Calculated properties

HISS run on monoclinic C4H14F2CoN2O6 in P2_1/c, #14 finished: volume per atom = 8.5 A^3/atom
PBEsol run on hexagonal CsScS2 in P6_3/mmc, #194, on the lattice of CsTmS2 finished: K_0 = 32 GPa
PBEsol+DMFT run on tetragonal PdNi2In in P4/mmm, #123 finished: maximum long-time d-shell magnetic moment in the paramagnetic phase = 0.288 μ_B, maximum equal-time d-shell moment = 1.004 μ_B, ratio of the quasiparticle effective mass to the band mass = 2.112
MACE-MPA-0 (machine-learned potential) run on monoclinic Cd7S5Se2 in C2/m, #12 finished: shear modulus (VRH average) = 29.19 GPa, Hill Young's modulus E_H = 76.11 GPa, ν_VRH = 0.304, longitudinal wave velocity of the polycrystalline aggregate = 4.141 km/s, polycrystalline transverse sound velocity = 2.198 km/s, θ_D from the mean sound velocity = 262.2 K
MACE-MPA-0 (machine-learned potential) run on orthorhombic MnFe2Al3 in Cmmm, #65, at 2 GPa finished: volume per atom = 12.0 A^3/atom
r2SCAN run on tetragonal Cs2N3Cl in P4/mbm, #127 finished: elastic stiffness c33 = 34.16 GPa, elastic stiffness c44 = 7.36 GPa, ν_VRH = 0.286, longitudinal wave velocity of the polycrystalline aggregate = 2.866 km/s, polycrystalline transverse sound velocity = 1.569 km/s, θ_D from the mean sound velocity = 175.2 K
WC run on orthorhombic Pb2ZrSnO6 in Pmm2, #25, +2% biaxial strain in the (001) plane, other dimensions held finished: energy relative to the unstrained structure = 11.62 meV/atom, mean in-plane stress (negative in compression) = 6.191 GPa
r2SCAN run on Tl2AlF6 in C2/m finished: formation energy = -2.75 eV per atom